| compound | symmetry | method | result |
|---|---|---|---|
| barium indium gallium oxide (Ba2InGaO5) | Imma, orthorhombic | r2SCAN | average Ba Bader charge 1.57 e; average In Bader charge 1.93 e; average Ga Bader charge 1.87 e; average O Bader charge -1.39 e |
| silver copper fluoride (Ag6CuF8) | C2/m, monoclinic | r2SCAN+U | average Ag Bader charge 0.76 e; average Cu Bader charge 1.39 e; average F Bader charge -0.74 e |
| Au2ZnAl | C2/m | r2SCAN | average Au Bader charge -1.20 e; average Zn Bader charge 0.59 e; average Al Bader charge 1.82 e |
| CaRu2Ga2B | P4/mmm | r2SCAN | average Ca Bader charge 1.42 e; average Ru Bader charge -0.52 e; average Ga Bader charge -0.02 e; average B Bader charge -0.35 e |
| La6N3SeS2 | C2/m, monoclinic | r2SCAN | average La Bader charge 1.64 e; average N Bader charge -1.87 e; average Se Bader charge -1.37 e; average S Bader charge -1.44 e |
| intermetallic Mg2Zr2Zn | I4/mmm, tetragonal | r2SCAN | average Mg Bader charge 0.90 e; average Zr Bader charge -0.33 e; average Zn Bader charge -1.15 e |
| intermetallic SrAgSn | Imm2, orthorhombic | r2SCAN | average Sr Bader charge 1.37 e; average Ag Bader charge -0.63 e; average Sn Bader charge -0.74 e |
| intermetallic Co5Pt2 | C2/m, monoclinic | r2SCAN | average Co Bader charge 0.33 e; average Pt Bader charge -0.83 e |
| CrP2O7 | P2_1/c, monoclinic | r2SCAN+U | average Cr Bader charge 2.23 e; average P Bader charge 3.91 e; average O Bader charge -1.44 e |
| Ta12W | R-3m | r2SCAN | average Ta Bader charge 0.11 e; average W Bader charge -1.31 e |
| PtIn3 | Cmcm | r2SCAN | average Pt Bader charge -1.32 e; average In Bader charge 0.44 e |
| UNa3Ge2Te6 | C2/m, monoclinic | r2SCAN+rVV10 | average Na Bader charge 0.85 e; average U Bader charge 1.75 e; average Ge Bader charge 0.54 e; average Te Bader charge -0.89 e |